Computed values

Q: What does HSE06 give for ScTaO4 (P21/c)?
A: The theoretical band gap is 4.21 eV.